Computed values

We ran r²SCAN+rVV10 on one titanium atom on free-standing monolayer 1H-WSe2 with a vacancy of one tungsten and three of its selenium neighbours (cut from the upper face) (where it lands from below) (remark: this method missed its lab check) and found that its out-of-plane position relative to the sheet centre plane is -0.20 Å. We ran r²SCAN+rVV10 on one antimony atom on a suspended hexagonal BN single layer with one nitrogen monovacancy (at the transition state for passing through) and found that its out-of-plane position relative to the sheet centre plane is 0.03 Å, its QB(Sb) is 0.13 e, its μ_Sb (Hirshfeld) is 0.00 μ_B, its M_tot is 0 μ_B, its closest Sb–B distance is 1.94 Å and its ΔE_def(sheet) is 5.89 eV. When Ru adatom on free-standing 1L 1H-TaS2 with one top-face S atom exchanged for O (at the transition state for passing through) is calculated with rev-vdW-DF2, the out-of-plane position relative to the sheet centre plane is -0.85 Å, the QB(Ru) is 0.16 e, the μ_Ru (Hirshfeld) is 0.00 μ_B, the M_tot is 0 μ_B, the closest Ru–S distance is 2.32 Å and the closest Ru–Ta distance is 2.42 Å. When Ti single atom + V_Se(top) in free-standing GaSe monolayer (where it lands from below) is calculated with r²SCAN+rVV10 (remark: this method missed its lab check), the out-of-plane position relative to the sheet centre plane is -3.49 Å. We ran r²SCAN+rVV10 on isolated Nb atom on substrate-free 1H-MoS2 single layer with a same-side S vacancy pair on nearest-neighbour sites of the upper face (at the transition state for passing through) and found that its out-of-plane position relative to the sheet centre plane is -2.43 Å, its QB(Nb) is 1.29 e, its μ_Nb (Hirshfeld) is 0.84 μ_B, its M_tot is 1 μ_B, its closest Nb–S distance is 2.20 Å and its closest Nb–Mo distance is 2.93 Å. When isolated Sn atom on substrate-free 1H-MoS2 single layer with a same-side S vacancy pair on nearest-neighbour sites of the upper face (where it lands from above) is calculated with r²SCAN+rVV10 (remark: this method missed its lab check), the out-of-plane position relative to the sheet centre plane is 2.35 Å. When Sb single atom + V_Se(top) in free-standing GaSe monolayer (at the transition state for passing through) is calculated with r²SCAN+rVV10, the out-of-plane position relative to the sheet centre plane is -2.33 Å, the QB(Sb) is 0.04 e, the μ_Sb (Hirshfeld) is 0.13 μ_B, the M_tot is 1 μ_B, the closest Sb–Se distance is 2.51 Å and the closest Sb–Ga distance is 2.55 Å. We ran r²SCAN+rVV10 on one Ni atom on free-standing monolayer 1T-PtS2 with one S vacancy in the upper face (at the transition state for passing through) and found that its out-of-plane position relative to the sheet centre plane is 0.02 Å, its QB(Ni) is 0.64 e, its μ_Ni (Hirshfeld) is 0.98 μ_B, its M_tot is 2 μ_B, its closest Ni–S distance is 2.15 Å and its closest Ni–Pt distance is 2.42 Å. We ran r²SCAN+rVV10 on one silver atom on an unsupported 1H-phase WSe2 monolayer with one selenium vacancy on the upper side (where it lands from below) (remark: this method missed its lab check) and found that its out-of-plane position relative to the sheet centre plane is -3.80 Å. When one cobalt atom on an unsupported 1H-phase MoSe2 monolayer with one selenium vacancy on the upper side (at the transition state for passing through) is calculated with r²SCAN+rVV10, the out-of-plane position relative to the sheet centre plane is -1.07 Å, the QB(Co) is 0.23 e, the μ_Co (Hirshfeld) is 0.06 μ_B, the M_tot is 1 μ_B, the closest Co–Mo distance is 2.08 Å and the closest Co–Se distance is 2.23 Å. We ran r²SCAN+rVV10 on one potassium atom on free-standing monolayer 1H-WSe2 with a vacancy of one tungsten and three of its selenium neighbours (cut from the upper face) (where it lands from below) (remark: this method missed its lab check) and found that its out-of-plane position relative to the sheet centre plane is -3.28 Å. When one Bi atom on free-standing monolayer 1H-WSe2 with O in place of one Se of the upper face (where it lands from below) is calculated with r²SCAN+rVV10 (remark: this method missed its lab check), the out-of-plane position relative to the sheet centre plane is -4.86 Å. We ran r²SCAN+rVV10 on one calcium atom on an unsupported 1H-phase MoS2 monolayer with one sulfur vacancy on the upper side (at the transition state for passing through) (remark: an electronic state is unsure) and found that its out-of-plane position relative to the sheet centre plane is -0.77 Å, its QB(Ca) is 1.29 e, its μ_Ca (Hirshfeld) is 0.14 μ_B, its M_tot is 2 μ_B, its closest Ca–S distance is 2.48 Å and its closest Ca–Mo distance is 2.81 Å. We ran r²SCAN+rVV10 on single Sc atom on freestanding monolayer 1H-WSe2 with a V_W defect (at the transition state for passing through) and found that its out-of-plane position relative to the sheet centre plane is 2.43 Å, its QB(Sc) is 1.66 e, its μ_Sc (Hirshfeld) is 0.08 μ_B, its M_tot is 3 μ_B, its closest Sc–Se distance is 2.43 Å and its ΔE_def(sheet) is 0.97 eV. We ran r²SCAN+rVV10 on one Mo atom on free-standing monolayer 1T-PtS2 with one S vacancy in the upper face (where it lands from above) (remark: this method missed its lab check) and found that its out-of-plane position relative to the sheet centre plane is 1.33 Å. We ran r²SCAN+rVV10 on one palladium atom on an unsupported 1H-phase WSe2 monolayer with one selenium vacancy on the upper side (where it lands from above) (remark: this method missed its lab check) and found that its out-of-plane position relative to the sheet centre plane is 1.86 Å.